Calculated properties

Ru in P6$_{3}$/mmc, Re_Ru at the (10$\bar{1}$1) CTB by r²SCAN (remark: not checked against measurements; the reference site may not be converged) → E$_{seg}$ at the tighter in-plane site of the fault, negative for binding 0.055 eV, minimum segregation energy among sites near the fault, negative if attractive -0.050 eV